DFT results

| compound | case | functional | remark | initial-state Bader charge of Ir (no core hole) [e] | q_Bader(Ir) with the core hole (hole charge included) [e] |
|---|---|---|---|---|---|
| clean (111) surface of iridium | surface Ir atom (bonded to H and 9 Ir; 0.1 Å above the adsorbate-free surface's top heavy atom) beside the adsorbed product of the step GeH4 → GeH3* + H*, θ = 0.98 nm⁻² | r2SCAN on r2SCAN+rVV10 geometries | the product may have lower forms | -0.03 | -0.21 |